With ωB97M-V//ωB97X-D3(BJ), we obtain for gaseous Mn(MeCp)(CO)3⁺ (cation of: tricarbonyl(methylcyclopentadienyl)manganese) a ground-state spin multiplicity of 2. Calculations on gaseous HfCpBr (name: bromo(cyclopentadienyl)hafnium) with ωB97M-V//ωB97X-D3(BJ) (remark: a ground state's spin is unsure; spin-contaminated) yield a ground-state spin multiplicity of 1. With ωB97M-V//ωB97X-D3(BJ), we obtain for gaseous OsOF⁺ (cation of: fluorooxoosmium) (remark: a ground state's spin is unsure; spin-contaminated) a ground-state spin multiplicity of 1. Calculations on gaseous Sn(OtBu)3⁺ (cation of: tris(tert-butoxo)tin) with ωB97M-V//ωB97X-D3(BJ) yield a ground-state spin multiplicity of 1. Calculations on gaseous WBr4 with ωB97M-V//PBE0-D3(BJ) yield a ground-state spin multiplicity of 3. With ωB97M-V//ωB97X-D3(BJ), we obtain for gaseous ZrMe2⁻ (anion of: dimethylzirconium) a ground-state spin multiplicity of 2. With ωB97M-V//ωB97X-D3(BJ), we obtain for gaseous IrCl3(OH)⁻ (anion of: trichloro(hydroxo)iridium) a ground-state spin multiplicity of 3. Calculations on gaseous Al(iPr)2⁻ (anion of: diisopropylaluminium) with ωB97M-V//ωB97X-D3(BJ) yield a ground-state spin multiplicity of 1. With ωB97M-V//ωB97X-D3(BJ), we obtain for gaseous MoI3 (name: molybdenum triiodide) a ground-state spin multiplicity of 4. With ωB97M-V//PBE0-D3(BJ), we obtain for gaseous ZnBr a ground-state spin multiplicity of 2. With ωB97M-V//ωB97X-D3(BJ), we obtain for gaseous WFCl3 (name: trichlorofluorotungsten) a ground-state spin multiplicity of 3. With ωB97M-V//PBE0-D3(BJ), we obtain for gaseous CF3 a ground-state spin multiplicity of 2. With ωB97M-V//ωB97X-D3(BJ), we obtain for gaseous TiOI⁻ (anion of: iodooxotitanium) a ground-state spin multiplicity of 3. With ωB97M-V//ωB97X-D3(BJ), we obtain for gaseous PtOCl2⁺ (cation of: dichlorooxoplatinum) a ground-state spin multiplicity of 2. Calculations on gaseous GeEt2 with ωB97M-V//PBE0-D3(BJ) yield a ground-state spin multiplicity of 1. Calculations on gaseous Ge(hmds)2 (hmds: bis(trimethylsilyl)amido) with ωB97M-V//PBE0-D3(BJ) yield a ground-state spin multiplicity of 1.